[PET-OMAD-S+D3(BJ) (machine-learned potential)] orthorhombic digallium trisulfide (Cmc2₁): formation energy = -0.76 eV per atom [observed: Ga2S3 (Cc): formation enthalpy = -516.3 kJ/mol (298 K)]
[PBEsol+DMFT] TiMnSb (P4/nmm): largest lasting moment of a d shell in the paramagnet = 0.314 μB, largest instantaneous moment of a d shell = 1.958 μB, mass enhancement of the quasiparticles = 1.374
[vdW-DF2] tetragonal intermetallic WRhPt (110) (I4mm), 7.8 Å film: work function = 5.30 eV
[GGA-PBEsol] monoclinic intermetallic Ti₅Zn₂Ga₅ (C2/m), neutral Ti vacancy (next to 6 Ga, 2 Ti and 4 Zn), 36-atom cell: density of states within about 0.4 eV of the Fermi level = 0.661 states/eV per atom
[BLYP] Pt2AgB (P21/m), Pb substituting for Ag, 1 in 8: density of states within about 0.4 eV of the Fermi level = 0.291 states/eV per atom
[GGA-PBEsol] monoclinic C₈CrMo₄NbW₂ (Cm): formation energy = -0.18 eV per atom
[MACE-MPA-0 (machine-learned potential)] trigonal intermetallic CaCuIn (P31m), neutral Cu vacancy (next to 3 Ca and 6 In), 27-atom cell, from the pure elements: formation energy = 0.46 eV
[GGA-PBEsol] tetragonal AgLiO₄S (I4̄): mean electron effective mass = 0.61 electron masses
[MACE-MPA-0 (machine-learned potential)] monoclinic AuLa₂OP₂ (110) (C2/m), 4.0 Å film: surface energy = 0.92 J/m²
[HSE] monoclinic indium aluminum arsenide InAl₅As₆ (C2), neutral As vacancy (next to 3 Al and 1 In), 48-atom cell: computed widest gap near the Fermi level = 0.922 eV, computed gap between filled and empty levels = 0.554 eV, net spin moment of the cell = 1 μB, largest spin moment on one atom = 0.133 μB
[r2SCAN+SOC] PdAu2Sn4 (C2/m), (010) surface, 8.3 Å film: density of states within about 0.2 eV of the Fermi level = 0.489 states/eV per atom
[rev-vdW-DF2] orthorhombic chromium gallium selenide CrGaSe₃ (Cmc2₁): hole mass (harmonic mean over directions) = 0.516 m_e, largest spin moment on one atom = 2.936 μB
[SevenNet-0 (machine-learned potential)] monoclinic Cs₃PS₂Se (Cm): energy of mixing from Cs3PS3 and Cs3PSe3 in the R3m structure = -1.220 meV/atom
[GGA-PBEsol] rhombohedral thallium gallium fluoride TlGaF₆ (R3̄), substitutional Si impurity at the Ga site, 1 in 4: substitution energy = -2.83 eV
[GGA-PBEsol] HfNi3Ge2 (P63/mmc): density of states within about 0.4 eV of the Fermi level = 0.579 states/eV per atom, shear modulus (Hill average) = 70.81 GPa, Young's modulus (Hill average) = 188.4 GPa, elastic constant C11 = 300.2 GPa, elastic constant C12 = 160.2 GPa, elastic constant C13 = 121.5 GPa
[GGA-PBEsol] tetragonal neptunium diarsenide (P4/nmm), neutral As vacancy (8-fold site), 24-atom cell, As-rich: formation energy = 1.70 eV